Calculated properties

When the band of the Zr-O stretch of OH bonded to Zr (the higher in wavenumber of 2 such; one mode per cell) at the reacting site before the step Zr-O-H* + Hf(NMe2)4 → Zr-O-Hf(NMe2)3* + HNMe2 (earlier: ZrCl4 binds at O-H and loses Cl as HCl, then H2O replaces the grafted group's Cl with OH, releasing HCl (three times)) on α-cristobalite SiO2(101) with 4.9 single silanols per nm² (1.6 nm² cell) is calculated with r2SCAN+rVV10 (remark: less sure, as it couples to atoms that were held), the share of the named motion in the band is 72 %.
When a rhodium-for-zirconium substitution in HfZrO4 (P-1) (alloy with ordered site occupancies) is calculated with DD-RSH-CAM (remark: this charge state isn't settled), the distance from the Rh atom to its nearest neighbour, O (charge -3) is 2.00 Å, the displacement of the Rh atom from the lattice site (charge -3) is 0.89 Å, the distance from the Rh atom to its nearest neighbour, O (charge -5) is 1.94 Å and the displacement of the Rh atom from the lattice site (charge -5) is 1.34 Å.
When the 11 O atoms (those within 4 Å of the defect) at interstitial H (charge -1; as H on metal; nearest metals Ga at 1.6 Å, In at 2.1 Å, Ga at 3.0 Å, Ga at 3.0 Å and Ga at 3.3 Å) in amorphous indium gallium oxide with an atomic In:Ga ratio of 1:5 is calculated with DFT-r2SCAN (remark: not checked against measurements; a learned potential made the glass; usually not the lowest form at this charge; without the cell's charged background, about 0.2 eV higher per unit of positive charge), the mean initial-state O 1s binding-energy shift (relative to the same atoms without the defect) is -0.19 eV.
We ran r2SCAN on r2SCAN+rVV10 geometries on a C atom (in C2H3O2; bonded to 2 O and C) of reacted acetic acid (split into C2H3O2 (on Al) and H (on O)) on bare amorphous Al2O3 (coverage 0.90 per nm²) (remark: one small patch, and a learned potential made the glass; other products may be lower; less sure, as electrons probably drifted into a level that the hole pulls down) and found that its Bader charge of C (with the core hole, counting its charge) is 0.45 e and its adsorbate's gain of Bader electrons with the core hole (which overstates the charge transfer) is 0.16.
When dissociative electron capture by Co(CO)2(NO)(NH3) in the gas phase giving Co(CO)2(NH3) + NO⁻ is calculated with CCSD(T)//ωB97X-D3(BJ) (remark: not checked against measurements; some of this molecule's thresholds have a large triples correction; spin-contaminated), the thermochemical threshold energy at 0 K is 2.22 eV.
We ran DFT-r2SCAN on an O atom (bonded to 3 Ga; 2.45 Å from the defect) at an O vacancy with one H 2.1 Å away (charge -1; as H on metal; the missing O was bonded to 1 In and 2 Ga; the metals nearest to the vacant site are Ga at 1.4 Å, In at 1.7 Å, Ga at 2.5 Å, Ga at 3.4 Å and Ga at 3.4 Å) in amorphous indium gallium oxide with an atomic In:Ga ratio of 1:1 (remark: not checked against measurements; a learned potential made the glass; the structure isn't a minimum in HSE06; metals trap two of the electrons, and in HSE06 such forms are almost never as stable as charge +1; without the cell's charged background, about 0.2 eV higher per unit of positive charge; with the core hole its sign may differ) and found that its initial-state O 1s binding-energy shift (relative to its element's mean in the defect-free film) is -0.08 eV and its initial-state O 1s binding-energy shift (relative to the same atom without the defect) is -0.10 eV.
When the ligand redistribution ReF6(g) + AlH3(g) → ReHF5(g) + AlH2F(g) is calculated with CCSD(T)//ωB97X-D3(BJ) (remark: not checked against measurements; strong spin-orbit coupling is left out), the reaction enthalpy at 298 K is -117.4 kJ/mol.
We ran DFT-r2SCAN on an In atom (with a share of the trapped electrons; neighbours O at 2.15, 2.16, 2.23 and 2.32 Å; nearest metal Ga at 2.97 Å; 1.83 Å from the defect) at an O vacancy (charge 0; the missing O was bonded to 1 In and 2 Ga; nearest metals Ga at 1.8 Å, In at 1.8 Å, Ga at 2.6 Å, Ga at 3.3 Å and Ga at 3.3 Å) in amorphous In-Ga-Zn oxide (In:Ga:Zn = 1:4:1) (remark: such values missed their lab check, which had only other elements; a learned potential made the glass) and found that its quadrupole coupling C_Q of ¹¹⁵In is -93 MHz and its field-gradient asymmetry η is 0.44.
When the dissociation of cyclo[CH2CH2CH2CHCHCH]* into chd* and H* on the Pt(111) surface (chd: 1,3-cyclohexadiene) is calculated with harmonic transition-state theory on rev-vdW-DF2 (remark: this method missed its lab check on barriers), the log10 of the forward rate constant in s⁻¹ (200 °C) is 5.8, the log10 of the forward rate constant in s⁻¹ (300 °C) is 7.2, the log10 of the forward rate constant in s⁻¹ (400 °C) is 8.1 and the log10 of the backward rate constant in s⁻¹ (300 °C, per site at unit coverages) is 4.5.
We ran r2SCAN+rVV10 on a single Sn adatom on bare Si(100), with buckled dimers (p(2×2)) and found that its distance to the nearest Si atom (at the easiest hop's saddle) is 2.73 Å, its height above the clean surface's outermost atom (at the easiest hop's saddle) is 1.81 Å, its Bader charge (at the easiest hop's saddle) is 0.47 e and its magnitude of its Hirshfeld spin moment (at the easiest hop's saddle) is 0.03 μB.
When interstitial-type O defect near the boundary of non-crystalline HfO2 on non-crystalline InGaZn4O7 (inside the amorphous HfO2 film, 2.4 Å off interface 1, +2 state bonded to 3 hafnium and 1 oxygen, -2 state bonded to 4 hafnium) is calculated with HISS (remark: one site in one model; shallow levels aren't counted; includes a wider rearrangement of the stack; the defect moves or rebonds away from this site), the stable charge with the Fermi level at the VBM of amorphous InGaZn4O7 is 2 e and the stable charge with the Fermi level at the CBM of amorphous InGaZn4O7 is -2 e.
When N on O's site in monoclinic ZrO2 (P21/c) (on the O site with 3 Zr neighbours at a mean 2.09 Å, net spin 1 μB at charge +4 and 0 μB at charge +3, in a metastable form at charge +4) is calculated with DFT-HSE06 (remark: it has rearranged away from the named sites; one charge is never the lowest (negative U); the spin is unsure), the mass-weighted displacement ΔQ between the charge states (+4/+3) is 2.19 amu^½ Å and the largest displacement of an atom between the charge states (+4/+3) is 0.16 Å.
When a surface Zn atom (bonded to 3 O, and to O of the adsorbate; 1.4 Å below the adsorbate-free surface's top heavy atom) beside the adsorbed product of the step O-SnMe(NMe2)2* + H2O → O-SnMe(NMe2)(OH)* + HNMe2 (earlier: SnMe(NMe2)3 binds at O-H and loses NMe2 as HNMe2) on hydroxylated wurtzite ZnO(0001), with 5.6 bridging OH per nm² (coverage 0.92 per nm²) is calculated with r2SCAN+rVV10 (remark: the slab has an unscreened polarization field; the product may have lower forms), the shortest bond length Zn-O is 1.94 Å, the longest bond length Zn-O is 1.98 Å and the bond length Zn-O (to the adsorbate) is 2.05 Å.
We ran optB88-vdW//rev-vdW-DF2 on the dissociation step Ni(PF3)4(ad) → Ni(PF3)3(ad) + PF3(ad) on Al/Ni-terminated NiAl(110) precovered with 21.9 × 10¹⁴ Ni atoms/cm² (supercell area of 1.64 nm²) (remark: the same calculation in rev-vdW-DF2 missed its lab check on clean surfaces' barriers; the program warned about an electronic state; only an estimate, as no saddle converged; further bonds break past the saddle) and found that its activation barrier from the adsorbed reactant is 0.36 eV, its energy of the transition state relative to the gas-phase reactant is -0.39 eV and its energy of the transition state less that on the clean surface, both relative to the gas is -0.96 eV.
We ran harmonic transition-state theory on optB88-vdW//rev-vdW-DF2 on fluorine-assisted abstraction CH3OH* + F* → CH3O* + HF* on Ir(211) precovered with 12.8 F per nm² (supercell area of 1.09 nm²) (remark: the same calculation in rev-vdW-DF2 missed its lab check on clean surfaces' barriers; the layer rearranges into a higher form than its reference, and a lower one may exist) and found that its log10 of the forward rate constant in s⁻¹ (200 °C, per site at unit coverages) is 5.9, its log10 of the forward rate constant in s⁻¹ (300 °C, per site at unit coverages) is 7.2 and its log10 of the forward rate constant in s⁻¹ (400 °C, per site at unit coverages) is 8.1.
We ran a mean-field microkinetic model on RPBE//rev-vdW-DF2 (worse than guessing on published processes) on thermal ALD of CoSi on Co/Si-terminated CoSi(100) using sequential pulses of CpCo(CO)2, Si2Cl6 and H2 (doses: 10 Pa for 2 s then 100 Pa for 10 s then 100 Pa for 10 s, with 5 s purges) (remark: this model missed its lab check; growth from the precursor alone may be false; the model has no sink for the precursor's carbon, so any that stays limits growth; some by-products' volatility is assumed; no growth of CoSi; that may be false, as this functional puts deposition too far uphill; not yet steady) and found that its net Co growth per cycle (200 °C) is 0.13 atoms/nm² and its net Si growth per cycle (200 °C) is 0.12 atoms/nm².
When a Ga atom (bonded to 4 O at 1.80 to 1.90 Å) in amorphous In-Ga-Zn oxide (In:Ga:Zn = 2:1:3) (defect-free, quenched sample 5) is calculated with LAK on r2SCAN geometries (remark: such values missed their lab check; a learned potential made the glass), the quadrupole coupling C_Q of ⁷¹Ga is 18.9 MHz.
When initially bare tetragonal SrTiO3(001), TiO2-ended, after adsorbing 7.4 HBr per nm² (1.21 nm² cell) is calculated with r2SCAN+rVV10 (remark: a rebuilt layer, which a real surface needn't reach), the mean length of the intact back bonds to Sr, Ti before the modification (surface O bonded to 1 H of the added atoms) is 2.295 Å and the mean length of the intact back bonds to Sr, Ti after the modification (surface O bonded to 1 H of the added atoms) is 2.471 Å.
When lanthanum diffusion by exchange with a vacancy in Ta2AlC (P63/mmc) (occupying the Al lattice site, associated with a missing Al atom) is calculated with PBEsol on r2SCAN geometries (remark: not checked against measurements; an upper bound; activation energies built on it missed their lab check), the migration barrier (within the (001) plane) is 0.88 eV and the top of the highest hop in which the guest moves (above the lowest guest-vacancy pair) is 0.04 eV.
When a single nitrogen adatom on a bare RuO2(110) surface is calculated with transition-state theory on RPBE with rev-vdW-DF2's prefactor (remark: the same calculation in r2SCAN+rVV10 missed its lab check on barriers; the adatom is metastable, as it's lower once it enters or rearranges the surface; the slab's magnetism may be an artefact), the rate per path of hopping in the second easiest direction (25 °C) is 1.1e-15 s⁻¹, the rate per path of hopping in the second easiest direction (100 °C) is 4e-10 s⁻¹, the rate per path of hopping in the second easiest direction (250 °C) is 0.00084 s⁻¹ and the rate per path of hopping in the second easiest direction (400 °C) is 2.7 s⁻¹.
We ran ωB97M-V/C-PCM//B3LYP-D4 on H3PO4-assisted aqueous hydrolysis of the B-N bond in the boron nitride cluster model B(NH2)2-NHB(NH2)2 (3 additional explicit water molecules, 1 M etchant, associative mechanism) (remark: this method missed its lab check; the change with temperature is unreliable; probably overstates the barrier, as another protonated group would leave first) and found that its log10 of the Eyring rate per bond in s⁻¹ (80 °C, 1 mol/L of etchant) is 3.6 and its log10 of the Eyring rate per bond in s⁻¹ (160 °C, 1 mol/L of etchant) is 3.7.
When Ga on Si's site near the interface of amorphous SiO2 on amorphous InGaZnO4 (0.3 Å into the amorphous SiO2 from interface 2, at a site bonded to 4 O) is calculated with DFT-HSE06 (remark: one site in one model), the net spin moment (charge state -1) is 0.00 μB, the length of the Ga atom's shortest bond, to O (charge state -1) is 1.788 Å and the intrinsic atomic orbital (IAO) charge of the Ga atom (charge state -1) is 1.14 e.
When a Hf atom (in C7H12HfNO; bonded to N, O and 5 C, and to 2 O of the surface) of the adsorbed product of the step O-Hf(C5H5)(NMe2)2* + H2O → O-Hf(C5H5)(NMe2)(OH)* + HNMe2 (earlier: HfCp(NMe2)3 binds at O-H and loses NMe2 as HNMe2) on a-Ta2O5 functionalized with OH at 4.7 groups/nm² (adsorbate coverage of 0.79 per nm²) is calculated with r2SCAN on r2SCAN+rVV10 geometries (remark: one small patch, and a learned potential made the glass; the surface is metastable, as it has a lower form; the product may have lower forms), the Bader charge of Hf (ground state) is 2.42 e, the Bader charge of Hf (with the core hole, counting its charge) is 2.43 e and the adsorbate's gain of Bader electrons with the core hole (which overstates the charge transfer) is 0.31.
We ran HISS on a fluorine interstitial paired with a gallium vacancy in wurtzite GaN (M_tot = 2 μ_B at q = 0, M_tot = 1 μ_B at q = -1) (remark: the same atoms are lower as another defect; the spin is unsure; such values missed their lab check) and found that its relaxation energy (charge 0, from the geometry of charge -1) is 0.73 eV, its Huang Rhys factor (charge 0, from the geometry of charge -1) is 18, its effective phonon energy (charge 0, along the 0/-1 configuration coordinate) is 35 meV, its relaxation energy (charge -1, from the geometry of charge 0) is 0.75 eV, its Huang Rhys factor (charge -1, from the geometry of charge 0) is 18 and its effective phonon energy (charge -1, along the 0/-1 configuration coordinate) is 38 meV.